{"compound": "spinel zinc thioindate", "method": "r²SCAN+rVV10", "formation energy per atom [eV/atom]": -0.84}
{"compound": "WAlB", "space_group": "Cmcm", "method": "DFT-r2SCAN", "formation energy per atom [eV/atom]": -0.33}